Computed values

When IrAl (CsCl prototype), Σ3 (111)[1-10] symmetric tilt grain boundary, Si on Ir site (one solute per 0.62 nm² of GB, occupying the most loosely packed Ir site) is calculated with DFT (r2SCAN) (remark: not checked against measurements), the E_seg relative to a substitutional site in bulk IrAl (negative if bound) is -2.45 eV.